Computed values

tin(100)/β-gallia-structured alumina(100) stack
functional: r2SCAN+rVV10 with HSE06 band edges
φ_Bn: 2.77 eV

erbium(10-10) [P63/mmc] deposited on silicon(100) [Fd-3m]
functional: r2SCAN+rVV10 with HSE06 band edges
remark: this method failed a lab check: a barrier's change between two metals on one substrate; 4f levels left out
φ_Bn: 0.24 eV
φ_Bp: 0.88 eV
experimental value: Er on Si: Schottky barrier for electrons = 0.39 eV (n-type; contact is a silicide of the listed metal), Schottky barrier for holes = 0.68 eV (p-type Si)

Zr2InN(0001) [P63/mmc] deposited on Al4SiC4(10-10) [P63mc]
functional: r2SCAN+rVV10 with HSE06 band edges
remark: this method failed a lab check: a barrier's change between two metals on one substrate
φ_Bn: 0.19 eV
φ_Bp: 1.74 eV

Cr3Ga/aluminum nitride (10-10) interface
functional: r2SCAN with HSE06 band edges
remark: this method failed its lab check
φ_Bn: 2.75 eV
φ_Bp: 2.85 eV

molybdenum(111) [Im-3m] deposited on YCuS2(001) [Pnma]
functional: r2SCAN+rVV10 with HSE06 band edges
remark: this method failed a lab check: a barrier's change between two metals on one substrate
φ_Bn: 0.97 eV
φ_Bp: 1.68 eV

interface between a-Be0.7Zr0.3O1.3 and gallium nitride
functional: r2SCAN with hybrid band edges
remark: a learned potential made the glass; this method failed a lab check: barrier for electrons
electron barrier height: 1.909 eV

interface between a-Hf0.6Al0.4O1.8 and ML molybdenum ditelluride
functional: r2SCAN with hybrid band edges
remark: a learned potential made the glass; this method failed its lab check
electron barrier height: 1.986 eV
hole barrier height: 3.224 eV

yttrium monosilicide (010) [Cmcm] deposited on Ca3BN3(100) [P4/mmm]
functional: r2SCAN+rVV10 with HSE06 band edges
remark: this method failed a lab check: a barrier's change between two metals on one substrate
φ_Bn: 0.44 eV
φ_Bp: 0.85 eV

YPt2(100) [Fd-3m] deposited on Sr2ZnN2(001) [I4/mmm]
functional: r2SCAN+rVV10 with HSE06 band edges
remark: this method failed a lab check: a barrier's change between two metals on one substrate
φ_Bn: 0.35 eV
φ_Bp: 1.27 eV

ML MoSSe (S side down) supported on rhodium(100)
functional: r2SCAN+rVV10 with HSE06 band edges
remark: this method failed a lab check: a barrier's change between two contacts, against spectra
φ_Bn: 0.767 eV
φ_Bp: 1.18 eV

I4/mmm In(101) on Pm-3m SrTiO3(100)
functional: r2SCAN+rVV10 with HSE06 band edges
remark: this method failed a lab check: a barrier's change between two metals on one substrate
φ_Bn: 0.45 eV
φ_Bp: 2.88 eV

iron arsenide/O-terminated diamond(111) interface
functional: r2SCAN with HSE06 band edges
remark: this method failed its lab check
φ_Bn: 4.11 eV
φ_Bp: 1.18 eV

Ni4B3/boron phosphide (110) interface
functional: r2SCAN with HSE06 band edges
remark: this method failed its lab check
φ_Bn: 1.27 eV
φ_Bp: 0.68 eV

NbGe2 on ZnS(110)
functional: r2SCAN with HSE06 band edges
remark: this method failed a lab check: a barrier's change between two contacts on one III–V crystal; this method failed a lab check: a barrier's change between two nitrides or other such compounds on Si or Ge
φ_Bn: 1.66 eV
φ_Bp: 1.70 eV

iridium(001)/corundum-structured alumina(01−12) stack
functional: r2SCAN+rVV10 with HSE06 band edges
φ_Bn: 4.53 eV

Sc on AlGaN2(0001)
functional: r2SCAN with HSE06 band edges
remark: this method failed its lab check
φ_Bn: 1.65 eV
φ_Bp: 2.54 eV

BaGe6/silicon(100) interface
functional: r2SCAN with HSE06 band edges
φ_Bn: 0.59 eV
φ_Bp: 0.53 eV

SrMg(100) [Pm-3m] deposited on Ba2Bi2O5(011) [P21/c]
functional: r2SCAN+rVV10 with HSE06 band edges
remark: this method failed a lab check: a barrier's change between two metals on one substrate
φ_Bn: -0.03 eV
φ_Bp: 2.76 eV

Pm-3m ZrRu(110) on F-43m BP(110)
functional: r2SCAN+rVV10 with HSE06 band edges
remark: this method failed a lab check: a barrier's change between two metals on one substrate
φ_Bn: 0.81 eV
φ_Bp: 1.14 eV

copper dialuminide (110) [I4/mcm] deposited on gallium germanium telluride (0001) [R-3m]
functional: r2SCAN+rVV10 with HSE06 band edges
remark: this method failed a lab check: a barrier's change between two metals on one substrate
φ_Bn: 0.24 eV
φ_Bp: 0.56 eV

VNi2Ga on CdS(0001)
functional: r2SCAN with HSE06 band edges
remark: this method failed its lab check
φ_Bn: 0.22 eV
φ_Bp: 1.95 eV

NbSi2 on β-Ga2O3(001)
functional: r2SCAN with HSE06 band edges
remark: this method failed its lab check
φ_Bn: 0.53 eV
φ_Bp: 3.65 eV

Ti5Sn3 on AlGaSb2(110)
functional: r2SCAN with HSE06 band edges
remark: this method failed its lab check
φ_Bn: 0.30 eV
φ_Bp: 0.55 eV

copper diselenide (001) [Pnnm] deposited on indium vanadate (011) [Cmcm]
functional: r2SCAN+rVV10 with HSE06 band edges
remark: this method failed a lab check: a barrier's change between two metals on one substrate
φ_Bn: 1.44 eV
φ_Bp: 3.21 eV